Calculated properties

Li4GdCd4 (space group I4/mmm) / DFT-r2SCAN / bulk modulus 33 GPa
HfCo (space group Pnma, No. 62) / DFT-r2SCAN / calculated density 12.71 g/cm³ / energy above the lowest-energy combination of other phases 167 meV atom⁻¹ / cohesive energy 5.79 eV atom⁻¹ / electronic density of states at the Fermi level N(EF) 0.46 per eV per atom
Mn2Co4GaSi (space group P4/mmm) / DFT-r2SCAN / maximum local magnetic moment 3.15 Bohr magnetons / volume magnetization μ0M 1.19 T / Fermi-level spin polarization magnitude 74 % / magnetic energy difference ΔE = E_other − EFM (lowest-energy other order) 71 meV per magnetic atom
CsWOF5 (space group Cm) / DFT-HSE06 / computed bandgap energy 6.03 eV